Computed values

yttrium pyrogermanate (Y2Ge2O7) (C2/m) by r2SCAN → electron Frohlich coupling 2.99, electron polaron binding 146 meV, electron polaron mass 0.85 m_e, hole Frohlich coupling 9.66, mean longitudinal polar phonon 47 meV